First-principles data

We ran PBEsol+DMFT on Pd substituting for Cu in ZrCo4Cu [F-43m] (1 in 4) and found that its long-time d-shell moment in the paramagnet (maximum over sites) is 0.605 μB and its instantaneous d-shell moment (maximum over sites) is 1.538 μB.
When P substituting for Ru in layered perovskite Sr2RuO4 [I4/mmm] (1 in 5) is calculated with PBEsol (remark: doubtful: the average over energy may be far from the value at the Fermi level itself, and can even change the other way), the mean density of states in a window of roughly ±0.4 eV centred on E_F is 0.378 states/eV per atom.